A complex of a gallium vacancy and phosphorus-site oxygen in zinc-blende GaP (charge 0, spin 1, about C3v symmetry, nucleus: P with 4 Ga at 2.36 to 2.39 Å, 3.93 Å from the atom with the most spin, mean of 6 alike) was studied in DFT-HSE06, where its net spin on the atom (in its Voronoi cell) equals 0.038 electrons, its net s spin on the atom (in its PAW sphere) equals 0.002 electrons and its net p spin on the atom (in its PAW sphere) equals 0.024 electrons. Within DD-PBE0 on HSE06 geometries, a complex of hafnium-site tungsten and oxygen-site carbon in baddeleyite-type HfO2 (charge +1, spin 1/2, on the O site with 4 Hf at a mean 2.20 Å, about C1 symmetry, nucleus: Hf with 6 O at 2.02 to 2.29 Å and 1 C at 2.33 Å, 2.33 Å from the atom with the most spin) (remark: this charge is never the stable one) is found to have a net spin on the atom (in its Voronoi cell) of 0.019 electrons. Within DD-PBE0 on HSE06 geometries, aluminum-site platinum in α-Al2O3 [R-3c] (charge -1, spin 1, about C3 symmetry, nucleus: Pt with 6 O at 2.09 to 2.22 Å, part of the defect and with the most spin) is found to have a net spin on the atom (in its Voronoi cell) of 1.394 electrons. A complex of an oxygen vacancy and zirconium-site niobium in monoclinic ZrO2 [P21/c] (charge -1, spin 1, on the O site with 4 Zr at a mean 2.21 Å, about C1 symmetry, nucleus: Zr with 7 O at 2.05 to 2.29 Å, 3.43 Å from the atom with the most spin) was studied in PBEsol on HSE06 geometries, where its net spin on the atom (in its Voronoi cell) equals 0.022 electrons. Hafnium-site manganese in ordered Hf0.5Zr0.5O2 [Pc] (polar orthorhombic phase, Hf and Zr in alternate (001) planes, charge 0, spin 3/2, about C1 symmetry, nucleus: Zr with 7 O at 2.03 to 2.31 Å, 3.38 Å from the atom with the most spin) was studied in PBEsol on HSE06 geometries, where its net spin on the atom (in its Voronoi cell) equals 0.004 electrons. Silicon-site iridium in 4H-SiC (4H polytype, charge -2, spin 3/2, on the hexagonal site of Si, about C3v symmetry, nucleus: Si with 4 C at 1.83 to 1.90 Å, 3.07 Å from the atom with the most spin, mean of 6 alike) was studied in PBEsol on HSE06 geometries, where its net spin on the atom (in its Voronoi cell) equals 0.051 electrons. Within r2SCAN on HSE06 geometries, Pt on Si's site next to Zn on Si's site in diamond cubic Si [Fd-3m] (charge -1, spin 1/2, about Cs symmetry, nucleus: Si with 1 Pt at 2.34 Å and 3 Si at 2.35 to 2.36 Å, 2.34 Å from the atom with the most spin) (remark: sensitive to the k-mesh) is found to have a net spin on the atom (in its Voronoi cell) of 0.182 electrons. Tin-site calcium in rutile SnO2 (charge -1, spin 1/2, about Cs symmetry, nucleus: Sn with 6 O at 2.06 to 2.08 Å, 3.58 Å from the atom with the most spin) was studied in PBEsol on HSE06 geometries, where its net spin on the atom (in its Voronoi cell) equals -0.001 electrons. Within DD-PBE0 on HSE06 geometries, gallium-site rhodium in wurtzite GaN [P63mc] (charge 0, spin 1, about C3v symmetry, nucleus: Rh with 4 N at 1.99 to 2.07 Å, part of the defect and with the most spin) is found to have a net spin on the atom (in its Voronoi cell) of 1.255 electrons. Within PBEsol on HSE06 geometries, silicon-site manganese in zinc-blende Si0.5Ge0.5 (an ordered alloy, charge +1, spin 1, about Td symmetry, nucleus: Mn with 4 Ge at 2.51 Å, part of the defect and with the most spin) (remark: may be spin-contaminated) is found to have a net spin on the atom (in its Voronoi cell) of 3.494 electrons. A complex of oxygen-site fluorine and oxygen-site fluorine in hafnon (HfSiO4) (charge +1, spin 1/2, about C2 symmetry, nucleus: F with 1 Si at 1.79 Å and 2 Hf at 2.22 to 2.35 Å, part of the defect, 1.79 Å from the atom with the most spin, mean of 2 alike) was studied in PBEsol on HSE06 geometries (remark: this charge is never the stable one), where its net spin on the atom (in its Voronoi cell) equals 0.111 electrons. Ge on Y's site next to a vacancy of Y in cubic Y2O3 [Ia-3] (charge -1, spin 1/2, on the Y site with 6 O at a mean 2.28 Å and the Y site with 6 O at a mean 2.28 Å, about C1 symmetry, nucleus: Y with 6 O at 2.20 to 2.49 Å, 2.21 Å from the atom with the most spin) was studied in PBEsol on HSE06 geometries (remark: this charge is never the stable one), where its net spin on the atom (in its Voronoi cell) equals -0.012 electrons. A complex of phosphorus-site oxygen and phosphorus-site nitrogen in zinc-blende InP [F-43m] (charge 0, spin 1/2, about Cs symmetry, nucleus: P with 4 In at 2.55 to 2.60 Å, 4.44 Å from the atom with the most spin, mean of 2 alike) was studied in DD-PBE0 on HSE06 geometries, where its net spin on the atom (in its Voronoi cell) equals 0.017 electrons. Within r2SCAN on HSE06 geometries, Be on C's site next to S on C's site in C [Fd-3m] (charge -1, spin 1/2, about Cs symmetry, nucleus: C with 3 C at 1.51 to 1.55 Å and 1 S at 1.70 Å, 1.7 Å from the atom with the most spin, mean of 2 alike) is found to have a net spin on the atom (in its Voronoi cell) of 0.046 electrons. N on As's site next to Si on Ga's site in zinc-blende GaAs [F-43m] (charge 0, spin 1/2, about Cs symmetry, nucleus: Ga with 1 N at 2.14 Å and 3 As at 2.49 to 2.52 Å, 3.3 Å from the atom with the most spin) was studied in PBEsol on HSE06 geometries (remark: this charge is never the stable one; probably depends on the cell's size), where its net spin on the atom (in its Voronoi cell) equals 0.026 electrons. Within PBEsol on HSE06 geometries, a cadmium substitutional in Ge-I (at the measured lattice, charge 0, spin 1, about C3v symmetry, nucleus: Ge with 3 Ge at 2.43 Å and 1 Cd at 2.51 Å, 4.17 Å from the atom with the most spin) (remark: probably depends on the cell's size; sensitive to the k-mesh) is found to have a net spin on the atom (in its Voronoi cell) of 0.012 electrons. A complex of aluminum-site titanium and nitrogen-site sulfur in wurtzite AlN [P63mc] (charge +1, spin 1/2, about Cs symmetry, nucleus: Al with 4 N at 1.86 to 1.94 Å, 2.76 Å from the atom with the most spin, mean of 2 alike) was studied in DD-PBE0 on HSE06 geometries, where its net spin on the atom (in its Voronoi cell) equals 0.009 electrons. Vanadium (V, which isn't a vacancy) on Si's site in Si2N2O [Cmc21] (charge -1, spin 1, about C1 symmetry, nucleus: Si with 1 O at 1.64 Å and 3 N at 1.67 to 1.74 Å, 3.0 Å from the atom with the most spin, mean of 2 alike) was studied in DD-PBE0 on HSE06 geometries, where its net spin on the atom (in its Voronoi cell) equals 0.007 electrons. A complex of gallium-site zinc and gallium-site silicon in β-Ga2O3 (charge +1, spin 1/2, on the Ga site with 4 O at a mean 1.84 Å and the Ga site with 4 O at a mean 1.84 Å, about C1 symmetry, nucleus: Ga with 4 O at 1.82 to 1.87 Å, 3.26 Å from the atom with the most spin) was studied in r2SCAN on HSE06 geometries, where its net spin on the atom (in its Voronoi cell) equals -0.002 electrons. Within r2SCAN on HSE06 geometries, Ti on Mg's site next to interstitial H in MgO [Fm-3m] (charge -1, spin 1, about C3v symmetry, nucleus: Ti with 1 H at 1.69 Å and 6 O at 2.23 to 2.25 Å, part of the defect and with the most spin) is found to have a net spin on the atom (in its Voronoi cell) of 1.616 electrons. A complex of indium-site titanium and oxygen-site carbon in cubic In2O3 (charge +2, spin 1/2, on the In site with 6 O at a mean 2.19 Å, about C1 symmetry, nucleus: Ti with 5 O at 1.97 to 2.07 Å and 1 C at 1.99 Å, part of the defect, 1.99 Å from the atom with the most spin) was studied in DD-PBE0 on HSE06 geometries, where its net spin on the atom (in its Voronoi cell) equals 0.010 electrons. Silicon-site osmium in low quartz (SiO2) (charge -1, spin 3/2, about C2 symmetry, nucleus: Si with 4 O at 1.60 to 1.63 Å, 3.01 Å from the atom with the most spin, mean of 2 alike) was studied in DD-PBE0 on HSE06 geometries, where its net spin on the atom (in its Voronoi cell) equals 0.003 electrons. Within PBEsol on HSE06 geometries, germanium-site copper in tetragonal GeO2 (charge -2, spin 1/2, about C2h symmetry, nucleus: Cu with 6 O at 1.95 to 2.05 Å, part of the defect and with the most spin) is found to have a net spin on the atom (in its Voronoi cell) of 0.704 electrons. Within DFT-HSE06, silicon-site niobium in β-Si3N4 [P63/m] (charge -1, spin 1, about Cs symmetry, nucleus: Si with 4 N at 1.69 to 1.75 Å, 3.34 Å from the atom with the most spin, mean of 2 alike) is found to have a net spin on the atom (in its Voronoi cell) of 0.010 electrons, a net s spin on the atom (in its PAW sphere) of 0.004 electrons, a net p spin on the atom (in its PAW sphere) of 0.004 electrons and a net d spin on the atom (in its PAW sphere) of 0.002 electrons.